When silicon yttrium aluminum oxide glass (Si0.52Y0.37Al0.11O1.76) is calculated with r2SCAN+rVV10 (remark: a learned potential made the glass; this method failed its lab check; its conductivities tend to be low), the thermal conductivity (Allen-Feldman, 600 K) is 0.880 W/m·K.
We ran r2SCAN+rVV10 on Al28.9Hf12.4O39.9N18.8 glass (remark: a learned potential made the glass; this method failed its lab check; its conductivities tend to be low) and found that its thermal conductivity (Allen-Feldman, 600 K) is 1.21 W/m·K.
When zinc gallium oxide glass (Zn0.64Ga0.36O1.18) is calculated with r2SCAN+rVV10 (remark: a learned potential made the glass; this method failed its lab check; its conductivities tend to be low), the thermal conductivity (Allen-Feldman, 100 K) is 0.484 W/m·K, the thermal conductivity (Allen-Feldman, 150 K) is 0.619 W/m·K, the thermal conductivity (Allen-Feldman, 200 K) is 0.708 W/m·K, the thermal conductivity (Allen-Feldman, 250 K) is 0.767 W/m·K, the thermal conductivity (Allen-Feldman, 400 K) is 0.858 W/m·K and the thermal conductivity (Allen-Feldman, 500 K) is 0.885 W/m·K.
When tantalum silicon titanium hafnium oxide glass (Ta0.58Si0.19Ti0.16Hf0.07O2.29) is calculated with r2SCAN+rVV10 (remark: a learned potential made the glass; this method failed its lab check; its conductivities tend to be low), the thermal conductivity (Allen-Feldman, 100 K) is 0.355 W/m·K, the thermal conductivity (Allen-Feldman, 150 K) is 0.480 W/m·K, the thermal conductivity (Allen-Feldman, 200 K) is 0.571 W/m·K, the thermal conductivity (Allen-Feldman, 250 K) is 0.640 W/m·K, the thermal conductivity (Allen-Feldman, 400 K) is 0.763 W/m·K and the thermal conductivity (Allen-Feldman, 500 K) is 0.806 W/m·K.